ωB97X-D3(BJ) gives the gas-phase protolysis Al(CH3CH(CH3)O)(CH3)2 + HCl → Al(CH3CH(CH3)O)(CH3)Cl + CH4 a change in entropy from reactants to products at 298 K and 1 bar of -29.3 J/(mol K) and a zero-point energy correction to the reaction enthalpy of 12.2 kJ mol⁻¹.
ωB97X-D3(BJ) gives the gas-phase ligand exchange AlF3 + AlH(CH3)2 → AlHF2 + Al(CH3)2F a change in entropy from reactants to products at 298 K and 1 bar of 10.4 J/(mol K) and a zero-point energy correction to the reaction enthalpy of 0.8 kJ mol⁻¹.